DFT results

| Crystal | Symmetry | Functional | Volume [Å³ per atom] |
|---|---|---|---|
| Ti2VSnSe8 | P-3m1 | PBE+D3(BJ) | 21.5 |